a-Si3N4 slab terminated by NH2 (4.3 nm⁻²) and NH (4.3 nm⁻²), reaction N-H* + Hf(OiPr)4 → N-Hf(OiPr)3* + iPrOH (Hf(OiPr)4 = tetraisopropoxohafnium) at a full inhibitor layer of acetic acid (bound by AcOH + NH2* → C2H3O2* + NH3; 4.3 per nm²), in-plane cell area 1.16 nm² by r2SCAN+rVV10 (remark: not checked against measurements; crowded by its periodic images; its edge-sharing tetrahedra may be unusually reactive; one patch of a glass that a learned potential made; the slab has a lower form) -> E_TS − E_IS, with the adsorbed state as initial state (IS) 1.62 eV